DFT results

formula & space group & functional & remark & highest zone-center phonon [cm⁻¹] \\
\hline
cubic In$_4$As$_3$P & P$\bar{4}$3m, no. 215 & PBE+D3(BJ) & without LO-TO splitting & 295 \\